r²SCAN predicts that regular Al–O bond near the interface between amorphous InGaZnO4 and amorphous Al2O3 on top of it (0.3 Å into the amorphous InGaZnO4 from interface 1, total charge 0, reaction: among the atoms of Al-O + HF, a step that breaks In-O, In-O, In-O, In-O, In-O, O-Al and O-H and forms In-F, In-O, In-O, In-O, In-O, O-Al and O-H) (remark: one path at one site in one model; a more direct path may be much lower; may include a change elsewhere in the stack; not checked against measurements) has an energy of the transition state relative to the neutral site alone and HF in the gas of 0.92 eV.